Formula  Space group  System  Method  Remark  Maximum spin magnetic moment on a single atom [Bohr magnetons]
GdAlO₃ perovskite(100) slab  -  thickness t = 5.3 Å  HSE12s  -  6.947
NaCl-type NpN(001) slab  -  thickness t = 4.8 Å  DFT-LDA  doubtful: differences from other cells or methods may come from unequal k-meshes, smearings or other settings  2.746
stishovite (SiO₂)  -  Re(Si) center, 1 in every 16 substituted  r²SCAN  doubtful  0.533
monoclinic LiTiP₂O₇  P2₁  -  r2SCAN+rVV10  -  0.765
tetragonal Pu₄SO₃F₄  I4̄2m  -  HSE  doubtful: the result may have an error that comes from the set-up or the analysis  4.322
monoclinic CuZnF₅  C2/c  -  HLE16  not the ground state  0.895
tetragonal BaMn₂PAs  I4mm  -  HSE  -  3.853
cubic HoOH(110) slab  F4̄3m  thickness t = 9.2 Å  HSE  -  3.946
MoO₂  -  film, in (111) orientation,, ~8 Å thick  HSEsol  -  1.429
Ba2RuFeO6  Fm-3m  Mn substituting for Fe, 1 in 4  HSE  not the ground state; doubtful  4.153
rhombohedral CsCrTe₂(112̄0) slab  R3̄m  thickness t = 6.2 Å  HSE  -  3.712
monoclinic MnTe₂S₆  C2/m  -  BEEF-vdW  -  2.841
monoclinic CuNiO₂(100) slab  C2/m  thickness t = 4.8 Å  HSE  doubtful  1.649
Be12Cd4Zn8Te23Br  P3m1  -  GGA-PBEsol  doubtful: the moment doesn't fit the electron count, so bands are partly filled on this k-mesh  0.032
orthorhombic MgNiO₂  Pmmm  -  mBEEF  -  1.545
monoclinic CsRb₃Cd₂Sn₂  Pm  neutral v(Rb) center (site 1 of 3), 32-atom simulation cell  HSE  -  0.139
SrFeO2Cl  C2/m  (010) surface, 7.8 Å film  HSE12s  not the ground state  4.149
orthorhombic AgCo₂GaF₈  Cmmm  -  r²SCAN  not the ground state  2.685
Hf₂Sn₂PtSe₁₀  -  As(Se) center (site 3 of 10) in a sheet, 5% As-doped  r²SCAN  -  0.214
triclinic MnTa₂F₁₂  P1̄  two-dimensional crystal, layer count 1  HSEsol  -  4.448
CrGeO4  I41md  (110) surface, 4.4 Å film  HSEsol  -  1.746
triclinic Ga₈Se₃S₅  P1  neutral v(Ga) center (site 1 of 8), 32-atom simulation cell  PBEsol+D3  -  0.128
rhombohedral NiPSe₃  R3̄  -  r2SCAN+D3(BJ)  not the ground state  1.333
delafossite CuAlO₂  R3̄m  Ti(Al) center, 1 in every 16 substituted  r2SCAN+rVV10  doubtful: the run may have ended in a false, metastable or unconverged electronic or spin state  0.732